Simulation summary

At the r²SCAN level, CaAgIn2 [Cmcm, #63] shows a volume-specific absorption cross-section σ_abs/V of a small sphere in H₂O (400–700 nm) of 14 μm²/μm³ and a volume-specific absorption cross-section σ_abs/V of a small sphere in H₂O (700–1350 nm) of 5.2 μm²/μm³.

According to r²SCAN+rVV10, TeSe [Cmcm, #63] has a volume-specific absorption cross-section σ_abs/V of a small sphere in H₂O (400–700 nm) of 3.7 μm²/μm³ and a volume-specific absorption cross-section σ_abs/V of a small sphere in H₂O (700–1350 nm) of 0.65 μm²/μm³.

According to r²SCAN, CaIrSn [Pnma, #62] has a volume-specific absorption cross-section σ_abs/V of a small sphere in H₂O (400–700 nm) of 24 μm²/μm³ and a volume-specific absorption cross-section σ_abs/V of a small sphere in H₂O (700–1350 nm) of 6.8 μm²/μm³.

According to r²SCAN, Ag4ZnIn [P4/mmm, #123] has a volume-specific absorption cross-section σ_abs/V of a small sphere in H₂O (400–700 nm) of 18 μm²/μm³ and a volume-specific absorption cross-section σ_abs/V of a small sphere in H₂O (700–1350 nm) of 1.4 μm²/μm³.

According to r²SCAN, MgIrIn4 [Pmma, #51] has a volume-specific absorption cross-section σ_abs/V of a small sphere in H₂O (400–700 nm) of 11 μm²/μm³ and a volume-specific absorption cross-section σ_abs/V of a small sphere in H₂O (700–1350 nm) of 3.5 μm²/μm³.

According to r²SCAN, IrPd5 [Cmmm, #65] has a volume-specific absorption cross-section σ_abs/V of a small sphere in H₂O (400–700 nm) of 11 μm²/μm³ and a volume-specific absorption cross-section σ_abs/V of a small sphere in H₂O (700–1350 nm) of 2.2 μm²/μm³.

At the r²SCAN level, YIr3Si2 [Imma] shows a volume-specific absorption cross-section σ_abs/V of a small sphere in H₂O (400–700 nm) of 13 μm²/μm³ and a volume-specific absorption cross-section σ_abs/V of a small sphere in H₂O (700–1350 nm) of 5.5 μm²/μm³.

According to r²SCAN, Y3Pt12Sn [P4/mmm, #123] has a volume-specific absorption cross-section σ_abs/V of a small sphere in H₂O (400–700 nm) of 9.4 μm²/μm³ and a volume-specific absorption cross-section σ_abs/V of a small sphere in H₂O (700–1350 nm) of 4.6 μm²/μm³.

According to r²SCAN+rVV10, ZrTeS [C2/m, #12] has a volume-specific absorption cross-section σ_abs/V of a small sphere in H₂O (400–700 nm) of 17 μm²/μm³ and a volume-specific absorption cross-section σ_abs/V of a small sphere in H₂O (700–1350 nm) of 2.4 μm²/μm³.

At the r²SCAN level, Sr2Au4Ge3As [P-4m2] shows a volume-specific absorption cross-section σ_abs/V of a small sphere in H₂O (400–700 nm) of 22 μm²/μm³ and a volume-specific absorption cross-section σ_abs/V of a small sphere in H₂O (700–1350 nm) of 6.2 μm²/μm³.

At the r²SCAN level, Nb3V8Al [P3m1] shows a volume-specific absorption cross-section σ_abs/V of a small sphere in H₂O (400–700 nm) of 10 μm²/μm³ and a volume-specific absorption cross-section σ_abs/V of a small sphere in H₂O (700–1350 nm) of 3.6 μm²/μm³.

At the r²SCAN level, Ta2NbMo5 [I4/mmm, #139] shows a volume-specific absorption cross-section σ_abs/V of a small sphere in H₂O (400–700 nm) of 11 μm²/μm³ and a volume-specific absorption cross-section σ_abs/V of a small sphere in H₂O (700–1350 nm) of 3.9 μm²/μm³.

At the r²SCAN+rVV10 level, La6NSe3S2 [C2/m, #12] shows a volume-specific absorption cross-section σ_abs/V of a small sphere in H₂O (400–700 nm) of 23 μm²/μm³ and a volume-specific absorption cross-section σ_abs/V of a small sphere in H₂O (700–1350 nm) of 18 μm²/μm³.

At the r²SCAN+rVV10 level, KHf2S4 [P2/m, #10] shows a volume-specific absorption cross-section σ_abs/V of a small sphere in H₂O (400–700 nm) of 3.1 μm²/μm³ and a volume-specific absorption cross-section σ_abs/V of a small sphere in H₂O (700–1350 nm) of 17 μm²/μm³.

At the r²SCAN level, MgTaNi4 [F-43m, #216] shows a volume-specific absorption cross-section σ_abs/V of a small sphere in H₂O (400–700 nm) of 12 μm²/μm³ and a volume-specific absorption cross-section σ_abs/V of a small sphere in H₂O (700–1350 nm) of 4.0 μm²/μm³.

According to r²SCAN, In6GaSn [P-1, #2] has a volume-specific absorption cross-section σ_abs/V of a small sphere in H₂O (400–700 nm) of 4.9 μm²/μm³ and a volume-specific absorption cross-section σ_abs/V of a small sphere in H₂O (700–1350 nm) of 1.7 μm²/μm³.

According to r²SCAN, DyV6Sn6 [P6/mmm, #191] has a volume-specific absorption cross-section σ_abs/V of a small sphere in H₂O (400–700 nm) of 14 μm²/μm³ and a volume-specific absorption cross-section σ_abs/V of a small sphere in H₂O (700–1350 nm) of 5.6 μm²/μm³.

According to r²SCAN, YAgGa [P-62m, #189] has a volume-specific absorption cross-section σ_abs/V of a small sphere in H₂O (400–700 nm) of 18 μm²/μm³ and a volume-specific absorption cross-section σ_abs/V of a small sphere in H₂O (700–1350 nm) of 7.5 μm²/μm³.

At the r²SCAN level, Ca3NbPd12 [P4/mmm, #123] shows a volume-specific absorption cross-section σ_abs/V of a small sphere in H₂O (400–700 nm) of 14 μm²/μm³ and a volume-specific absorption cross-section σ_abs/V of a small sphere in H₂O (700–1350 nm) of 4.3 μm²/μm³.

According to r²SCAN, Rb2AgCl2F2 [I4/mmm] has a volume-specific absorption cross-section σ_abs/V of a small sphere in H₂O (400–700 nm) of 6.9 μm²/μm³ and a volume-specific absorption cross-section σ_abs/V of a small sphere in H₂O (700–1350 nm) of 13 μm²/μm³.

According to r²SCAN, Sc6GeSi2S3 [C2/m, #12] has a volume-specific absorption cross-section σ_abs/V of a small sphere in H₂O (400–700 nm) of 19 μm²/μm³ and a volume-specific absorption cross-section σ_abs/V of a small sphere in H₂O (700–1350 nm) of 6.6 μm²/μm³.

At the r²SCAN level, Sc3SiC [P4/mbm] shows a volume-specific absorption cross-section σ_abs/V of a small sphere in H₂O (400–700 nm) of 12 μm²/μm³ and a volume-specific absorption cross-section σ_abs/V of a small sphere in H₂O (700–1350 nm) of 4.2 μm²/μm³.

According to r²SCAN, Zr4AgC3 [P63/mmc, #194] has a volume-specific absorption cross-section σ_abs/V of a small sphere in H₂O (400–700 nm) of 16 μm²/μm³ and a volume-specific absorption cross-section σ_abs/V of a small sphere in H₂O (700–1350 nm) of 6.1 μm²/μm³.

At the r²SCAN level, Fe2AlB2 MAB phase shows a volume-specific absorption cross-section σ_abs/V of a small sphere in H₂O (400–700 nm) of 12 μm²/μm³ and a volume-specific absorption cross-section σ_abs/V of a small sphere in H₂O (700–1350 nm) of 4.4 μm²/μm³.

According to r²SCAN, Mg5Pt2Ga5 [C2/m, #12] has a volume-specific absorption cross-section σ_abs/V of a small sphere in H₂O (400–700 nm) of 13 μm²/μm³ and a volume-specific absorption cross-section σ_abs/V of a small sphere in H₂O (700–1350 nm) of 3.6 μm²/μm³.

According to r²SCAN, SrPd2GaAs [P4/nmm, #129] has a volume-specific absorption cross-section σ_abs/V of a small sphere in H₂O (400–700 nm) of 34 μm²/μm³ and a volume-specific absorption cross-section σ_abs/V of a small sphere in H₂O (700–1350 nm) of 6.0 μm²/μm³.

According to r²SCAN, Sc8CS4 [R-3m, #166] has a volume-specific absorption cross-section σ_abs/V of a small sphere in H₂O (400–700 nm) of 26 μm²/μm³ and a volume-specific absorption cross-section σ_abs/V of a small sphere in H₂O (700–1350 nm) of 7.4 μm²/μm³.

At the r²SCAN level, Mn2Si [I4/mmm, #139] shows a volume-specific absorption cross-section σ_abs/V of a small sphere in H₂O (400–700 nm) of 11 μm²/μm³ and a volume-specific absorption cross-section σ_abs/V of a small sphere in H₂O (700–1350 nm) of 3.3 μm²/μm³.

According to r²SCAN, Sr3Rh4Sn13 [Pm-3n, #223] has a volume-specific absorption cross-section σ_abs/V of a small sphere in H₂O (400–700 nm) of 13 μm²/μm³ and a volume-specific absorption cross-section σ_abs/V of a small sphere in H₂O (700–1350 nm) of 4.5 μm²/μm³.

At the r²SCAN level, Ta2Se2S [P21/m, #11] shows a volume-specific absorption cross-section σ_abs/V of a small sphere in H₂O (400–700 nm) of 11 μm²/μm³ and a volume-specific absorption cross-section σ_abs/V of a small sphere in H₂O (700–1350 nm) of 7.3 μm²/μm³.

At the r²SCAN level, Mg2Ag5Zn [Pbam, #55] shows a volume-specific absorption cross-section σ_abs/V of a small sphere in H₂O (400–700 nm) of 18 μm²/μm³ and a volume-specific absorption cross-section σ_abs/V of a small sphere in H₂O (700–1350 nm) of 1.0 μm²/μm³.

At the r²SCAN level, Cu3NiS4 [I-42m] shows a volume-specific absorption cross-section σ_abs/V of a small sphere in H₂O (400–700 nm) of 56 μm²/μm³ and a volume-specific absorption cross-section σ_abs/V of a small sphere in H₂O (700–1350 nm) of 4.9 μm²/μm³.